Calculated properties

According to r2SCAN meta-GGA, the (001) surface of TiTa2W4 (C2/m) (21.3 Å film) has a mean distance to the nearest neighbour of 2.700 Å, a distance between the film's outermost nuclei of 19.97 Å and a shortest distance between two atoms of 2.531 Å. At the HSE06 hybrid DFT level, the (110) surface of lithium calcium iodide Li2CaI4 (C2/m) (d_slab = 8.6 Å) shows a mean distance to the nearest neighbour of 2.749 Å, a distance between the film's outermost nuclei of 8.141 Å and a shortest distance between two atoms of 2.622 Å.